With ωB97M-V/SMD//B3LYP-D4 with no outer waters, we obtain for aqueous [Te(C2HO4)(OH)3] (seesaw, singlet, ligand bound by 1 carboxyl O, protonated at carboxyl O; ligand, in any protonation state: oxalate) an IAO-derived charge on the tellurium atom of 2.14 e, an oxalate group charge from IAO analysis of -0.72 e, an average net charge per OH⁻ ligand from IAO population analysis of -0.47 e and an IAO partial charge of the most positively charged hydrogen atom of 0.435 e.